Simulation summary

- zinc-blende gallium antimonide, interstitial Al: HSE06 (remark: a lower state may be missing; this method missed its lab check) highest stable defect charge state 1 e, lowest stable charge state q 0.00 e
- aqueous cleavage of the Ge-S bond of Ge(OH)3-SGeH3 (a cluster model of sulfur-passivated germanium) by HF2⁻, 3 further explicit waters, etchant at 1 mol/L, associative path: PBE0-D3(BJ)/SMD//B3LYP-D4 (remark: this method missed its lab check) Δ‡G at 25 °C (greatest increase from the reactants or any preceding local minimum) 57.8 kJ/mol, log10 of the Eyring rate constant per bond (s⁻¹) at 25 °C and 1 M etchant 2.7
- L10 TiGa: LAK (remark: not checked against measurements) SF, summed over both spins 30.7 Å⁻², ⟨vF⟩ 5.27 ×10⁵ m/s, N(EF) 0.587 states/(eV atom)
- Ti-site-substituted SrTiO₃ in the perovskite structure (1 C per 4 f.u.), stress-free, space group P1, pseudocubic axes a ≤ b ≤ c: PBEsol (remark: the same calculation in PBEsol on the r2SCAN+rVV10 structure missed its lab check) a-axis high-frequency permittivity ε∞ 4.62, bb component of the electronic dielectric tensor 4.72, high-frequency dielectric constant along c 4.79
- reaction of adsorbed cyclo[C(CH)CHCHCHCH] with adsorbed O to adsorbed cyclo[C(C)CHCHCHCH] and OH on Ir(211): optB88-vdW//rev-vdW-DF2 (remark: not checked against measurements) reaction energy with each species adsorbed separately -0.13 eV
- methylated a-SiO₂ representing SiOCH, with surface densities of 2.8 nm⁻² for Si-CH₃ and 1.4 nm⁻² for OH, reaction BuPO3H2 → O2P(OH)Bu* + H* (by O-H scission, opening one of the surface's Si-O bonds; BuPO3H2 = butylphosphonic acid), 1.45 nm² cell: optB88-vdW//r2SCAN+rVV10 (remark: not checked against measurements; one patch of a glass that a learned potential made; the slab may have a lower form) reaction energy to the adsorbed products, relative to the separated reactants -0.76 eV
- Si(nPr)Cl3 adsorbed on bare W(110), coverage 0.88 per nm², intact: r2SCAN+rVV10 (remark: this method missed its lab check; at best metastable, as a reacted form is lower in r2SCAN+rVV10) adsorption energy, defined as E(adsorbate/surface) − E(surface) − E(free adsorbate) -1.00 eV
- a-InGaZnO (In:Ga:Zn = 2:3:1), O vacancy (charge +1; the missing O was bonded to 2 In and 1 Ga; nearest metals Ga at 1.8 Å, In at 2.5 Å, In at 2.5 Å, Zn at 2.9 Å and Ga at 3.0 Å): LAK on r2SCAN geometries (remark: not checked against measurements; a learned potential made the glass; it may ionize in a larger cell; this form is never the stable one in HSE06) root-mean-square width of the entire electron spin resonance spectrum arising from indium, gallium and hydrogen hyperfine interactions 119.3 mT, standard deviation of the full EPR spectrum due to In, Ga and H hyperfine splittings excluding the largest-contributing nucleus 45.2 mT, effective fraction of the ~170-atom cell over which the spin is delocalised (participation ratio) 0.035
- Mo(110), with half a layer of O in threefold hollows (2×1), N atom (in C2H6N; bonded to 2 C, and to 2 Mo of the surface) of reacted HfCp(NMe2)3 (split into C9H17HfN2 (on Mo and O) and C2H6N (on Mo)), coverage 0.89 per nm²: RPBE ΔSCF on r2SCAN+rVV10 geometries (remark: its lab check passed, but had no case like this; other products may be lower) N 1s XPS peak position on a Fermi-referenced binding-energy scale calibrated with one measured line 398.40 eV
- polar orthorhombic (Pca21) Hf0.5Zr0.5O2 with La on 6.25% of the cation sites and compensating vacancies on 1.56% of the O sites, clamped to the polar phase's (111) plane at 0% biaxial strain, in its own lowest orientation, one quasi-random Hf15Zr15La2O63 cell: HSE06 on r2SCAN+rVV10 geometries (remark: not checked against measurements) computed electronic band gap (counting any defect levels) 5.00 eV
- HfSiO₄ with an amorphous structure, reaction Si-O + H2O → Si-OH + H-O of one molecule with one Si-O bond, at one 1.59 Å bond picked for a low transition state, with the attacked Si bonded to 4 O, and the leaving O to 1 Si and 1 Hf at an angle of 117° to the bond: PBE0-D3(BJ) on r2SCAN+rVV10 geometries (remark: a learned potential made the glass) computed electronic gap of the cell at k = 0 before the gas molecule enters 6.72 eV, computed HOMO–LUMO gap of the reactant-complex cell at Γ 6.81 eV
- reaction Ru(Me-amd)* → Ru(CH3NC(CH3)NCH2)* + H* on Ru(10-15), Me-amd: N,N'-dimethylacetamidinate: harmonic transition-state theory on RPBE//rev-vdW-DF2 log10(kf/s⁻¹) at 200 °C 9.2, log10(kf/s⁻¹) at 300 °C 9.9, log10(kf/s⁻¹) at 400 °C 10.3, log10 kb (s⁻¹ per site, unit coverages) at 300 °C 5.1
- ZnEt2 adsorbed on 4H-SiC(0001), with one H on each top Si atom, coverage 0.64 per nm², intact: r2SCAN+rVV10 (remark: not checked against measurements) adsorption energy, defined as E(adsorbate/surface) − E(surface) − E(free adsorbate) -0.38 eV
- B3 aluminum arsenide, Cd on the Al site: r2SCAN QTAIM charge of the Cd atom with the defect in the -1 charge state 0.52 e
- bare Si0.5Ge0.5(100), with buckled dimers (p(2×2)) versus amorphous SiO2 with 4.1 OH per nm², initial uptake of GeH4 with no inhibitor, precursor at 10 Pa: transition-state theory on r2SCAN+rVV10 (no better than guessing on published processes) (remark: this method missed its lab check on sticking probabilities; first steps on ideal surfaces, not a film's selectivity; one patch of a glass that a learned potential made; the limits are for a further step that takes 1 s or no time; the reference surface relaxed to a lower form; the slab has a lower form; this approach missed its lab check on selectivity; uptake on bare SiGe may be too low) log10[r_uptake(bare SiGe)/r_uptake(SiO₂)] at 500 °C (lower bound) 8.6, log10[r_uptake(bare SiGe)/r_uptake(SiO₂)] at 600 °C (lower bound) 6.2, upper limit of log10(uptake rate on bare SiGe / uptake rate on SiO₂) at 500 °C 9.9, upper limit of log10(uptake rate on bare SiGe / uptake rate on SiO₂) at 600 °C 8.8
- bare amorphous InGaZnO4, Cl atom (bonded to In, and to Zn of the surface) of intact adsorbed InCl3, coverage 0.86 per nm²: r2SCAN+rVV10 (remark: one small patch, and a learned potential made the glass) bond distance R(Cl–In) 2.56 Å, adsorbate–surface Cl–Zn bond length 2.28 Å, z − z(top heavy atom of the adsorbate-free surface) 0.5 Å